We ran PBE+D3(BJ) on ScTaS$_{2}$Te$_{2}$ (P3m1, #156) and found that its volume is 23.5 Å³/atom. When CdCuAl4O8 (F-43m) is calculated with vdW-DF (remark: doubtful), the DOS within ~0.4 eV of E$_{F}$ is 0.248 states/eV per atom and the spin polarization near the Fermi level is -71.75 %. We ran PBE+SOC on a sheet of InSbSTe2 (remark: doubtful) and found that its IP is 5.36 eV. We ran MS2 on MgCdZn$_{4}$O$_{6}$ (R3, #146) (remark: doubtful: it includes the strain energy of another functional's geometry) and found that its formation enthalpy is -1.60 eV atom⁻¹.